First-principles data

When Ti₂VO₄ (C2/m, no. 12) (temperature: 300) is calculated with Boltzmann equation in r²SCAN+U (remark: without scattering by spins), the r2SCAN+U BTE lattice thermal conductivity κ_lat at 300 K, averaged over x, y and z is 18.98 W/mK, the r2SCAN+U phonon thermal conductivity at 300 K in the direction of poorest heat conduction is 13.91 W/mK and the maximum-to-minimum directional phonon thermal conductivity ratio at 300 K from r²SCAN+U is 1.59.

When Ca₂TaMoO₆ (P2₁/c, no. 14) (temperature: 300, grain: 20) is calculated with Boltzmann equation in r²SCAN+U (remark: without scattering by spins), the r2SCAN+U BTE lattice thermal conductivity κ_lat at 300 K, averaged over x, y and z is 6.22 W/mK, the lowest directional κ_L at 300 K (r2SCAN+U, phonon BTE) is 5.93 W/mK, the ratio of maximum to minimum directional lattice thermal conductivity at 300 K from the Boltzmann transport equation with r2SCAN+U is 1.11 and the mean phonon thermal conductivity κ_ph at 300 K and 20 nm grain size calculated using r2SCAN with a Hubbard U correction is 2.85 W/mK.

We ran Boltzmann equation in r²SCAN+U on ScVO₃ (Ibca, no. 73) (temperature: 300) (remark: without scattering by spins) and found that its r2SCAN+U BTE lattice thermal conductivity κ_lat at 300 K, averaged over x, y and z is 16.12 W/mK, its lowest directional κ_L at 300 K (r2SCAN+U, phonon BTE) is 14.95 W/mK and its ratio of maximum to minimum directional lattice thermal conductivity at 300 K from the Boltzmann transport equation with r2SCAN+U is 1.12.

We ran Boltzmann equation in r²SCAN+U on manganese(IV) oxide (MnO₂) (I4/m, no. 87) (temperature: 300) (remark: without scattering by spins) and found that its r2SCAN+U BTE lattice thermal conductivity κ_lat at 300 K, averaged over x, y and z is 60.55 W/mK, its r2SCAN+U phonon thermal conductivity at 300 K in the direction of poorest heat conduction is 36.38 W/mK and its maximum-to-minimum directional phonon thermal conductivity ratio at 300 K from r²SCAN+U is 2.99. Experiment gives it a thermal conductivity of 0.65 W/(m K) (α, 300 K, n-type, hydrothermally synthesized sample).

We ran Boltzmann equation in r²SCAN+U on spinel Mn2TiO4 (Fd-3m) (temperature: 300, grain: 50) (remark: without scattering by spins) and found that its r2SCAN+U BTE lattice thermal conductivity κ_lat at 300 K, averaged over x, y and z is 11.06 W/mK, its lowest directional κ_L at 300 K (r2SCAN+U, phonon BTE) is 11.06 W/mK, its ratio of maximum to minimum directional lattice thermal conductivity at 300 K from the Boltzmann transport equation with r2SCAN+U is 1.00 and its mean phonon thermal conductivity κ_ph at 300 K and 50 nm grain size calculated using r2SCAN with a Hubbard U correction is 5.2 W/mK.

We ran Boltzmann equation in r²SCAN+U on In3VO6 (Ia-3) (temperature: 300) (remark: without scattering by spins) and found that its r2SCAN+U BTE lattice thermal conductivity κ_lat at 300 K, averaged over x, y and z is 2.06 W/mK, its lowest directional κ_L at 300 K (r2SCAN+U, phonon BTE) is 2.06 W/mK and its ratio of maximum to minimum directional lattice thermal conductivity at 300 K from the Boltzmann transport equation with r2SCAN+U is 1.00.

We ran Boltzmann equation in r²SCAN+U on zircon-type scandium orthovanadate (temperature: 300) and found that its r2SCAN+U BTE lattice thermal conductivity κ_lat at 300 K, averaged over x, y and z is 3.76 W/mK, its r2SCAN+U phonon thermal conductivity at 300 K in the direction of poorest heat conduction is 3.55 W/mK, its maximum-to-minimum directional phonon thermal conductivity ratio at 300 K from r²SCAN+U is 1.09, its mode-averaged phonon linewidth normalized by frequency at 300 K in r2SCAN with a Hubbard U correction is 4.1 % and its κ_C/(κ_P + κ_C) at T = 300 K (r2SCAN+U phonon BTE) is 20.21 %.

We ran Boltzmann equation in r²SCAN+U on double perovskite Ba₂NiMoO₆ (Fm3̄m, no. 225) (temperature: 300, grain: 20) (remark: without scattering by spins) and found that its r2SCAN+U BTE lattice thermal conductivity κ_lat at 300 K, averaged over x, y and z is 6.56 W/mK, its lowest directional κ_L at 300 K (r2SCAN+U, phonon BTE) is 6.56 W/mK, its ratio of maximum to minimum directional lattice thermal conductivity at 300 K from the Boltzmann transport equation with r2SCAN+U is 1.00 and its mean phonon thermal conductivity κ_ph at 300 K and 20 nm grain size calculated using r2SCAN with a Hubbard U correction is 2.99 W/mK.

We ran Boltzmann equation in r²SCAN+U on CuMgV2O7 (Cc) (temperature: 300) (remark: without scattering by spins) and found that its r2SCAN+U BTE lattice thermal conductivity κ_lat at 300 K, averaged over x, y and z is 1.57 W/mK, its lowest directional κ_L at 300 K (r2SCAN+U, phonon BTE) is 1.10 W/mK and its ratio of maximum to minimum directional lattice thermal conductivity at 300 K from the Boltzmann transport equation with r2SCAN+U is 1.82.

When NiTeO4 (P21/c) (temperature: 300, grain: 20) is calculated with Boltzmann equation in r²SCAN+U (remark: without scattering by spins), the r2SCAN+U BTE lattice thermal conductivity κ_lat at 300 K, averaged over x, y and z is 19.56 W/mK, the lowest directional κ_L at 300 K (r2SCAN+U, phonon BTE) is 15.87 W/mK, the ratio of maximum to minimum directional lattice thermal conductivity at 300 K from the Boltzmann transport equation with r2SCAN+U is 1.63 and the orientationally averaged lattice thermal conductivity κ_lat including grain-boundary scattering (d = 20 nm, T = 300 K, r²SCAN+U, BTE) is 6.39 W/mK.

When NiAsO₃ (P3̄1m, no. 162) (temperature: 300, grain: 50) is calculated with Boltzmann equation in r²SCAN+U (remark: without scattering by spins), the r2SCAN+U BTE lattice thermal conductivity κ_lat at 300 K, averaged over x, y and z is 19.09 W/mK, the lowest directional κ_L at 300 K (r2SCAN+U, phonon BTE) is 14.77 W/mK, the ratio of maximum to minimum directional lattice thermal conductivity at 300 K from the Boltzmann transport equation with r2SCAN+U is 1.44 and the mean phonon thermal conductivity κ_ph at 300 K and 50 nm grain size calculated using r2SCAN with a Hubbard U correction is 7.6 W/mK.

We ran Boltzmann equation in r²SCAN+U on ZnCoFe4O8 (R3m) (temperature: 300, grain: 50) (remark: without scattering by spins) and found that its r2SCAN+U BTE lattice thermal conductivity κ_lat at 300 K, averaged over x, y and z is 16.23 W/mK, its lowest directional κ_L at 300 K (r2SCAN+U, phonon BTE) is 16.02 W/mK, its ratio of maximum to minimum directional lattice thermal conductivity at 300 K from the Boltzmann transport equation with r2SCAN+U is 1.02 and its mean phonon thermal conductivity κ_ph at 300 K and 50 nm grain size calculated using r2SCAN with a Hubbard U correction is 5.7 W/mK.

We ran Boltzmann equation in r²SCAN+U on Cu₂VO₃(AsO₄) (Cc, no. 9) (temperature: 300) (remark: without scattering by spins) and found that its r2SCAN+U BTE lattice thermal conductivity κ_lat at 300 K, averaged over x, y and z is 1.20 W/mK, its r2SCAN+U phonon thermal conductivity at 300 K in the direction of poorest heat conduction is 0.74 W/mK and its ratio of maximum to minimum directional lattice thermal conductivity at 300 K from the Boltzmann transport equation with r2SCAN+U is 1.98.

We ran Boltzmann equation in r²SCAN+U on Y₂MnFeO₆ (P2₁/c, no. 14) (temperature: 300) (remark: without scattering by spins) and found that its r2SCAN+U BTE lattice thermal conductivity κ_lat at 300 K, averaged over x, y and z is 5.82 W/mK, its r2SCAN+U phonon thermal conductivity at 300 K in the direction of poorest heat conduction is 5.49 W/mK and its maximum-to-minimum directional phonon thermal conductivity ratio at 300 K from r²SCAN+U is 1.1.

We ran Boltzmann equation in r²SCAN+U on O'3-sodium nickel dioxide (temperature: 300, grain: 20) (remark: without scattering by spins) and found that its r2SCAN+U BTE lattice thermal conductivity κ_lat at 300 K, averaged over x, y and z is 17.06 W/mK, its lowest directional κ_L at 300 K (r2SCAN+U, phonon BTE) is 8.31 W/mK, its ratio of maximum to minimum directional lattice thermal conductivity at 300 K from the Boltzmann transport equation with r2SCAN+U is 3.57 and its mean phonon thermal conductivity κ_ph at 300 K and 20 nm grain size calculated using r2SCAN with a Hubbard U correction is 8.52 W/mK.

We ran Boltzmann equation in r²SCAN+U on Bi₂MgMnO₆ (P2₁/c, no. 14) (temperature: 300, grain: 50) (remark: without scattering by spins) and found that its r2SCAN+U BTE lattice thermal conductivity κ_lat at 300 K, averaged over x, y and z is 1.65 W/mK, its lowest directional κ_L at 300 K (r2SCAN+U, phonon BTE) is 1.45 W/mK, its ratio of maximum to minimum directional lattice thermal conductivity at 300 K from the Boltzmann transport equation with r2SCAN+U is 1.29 and its mean phonon thermal conductivity κ_ph at 300 K and 50 nm grain size calculated using r2SCAN with a Hubbard U correction is 1.3 W/mK.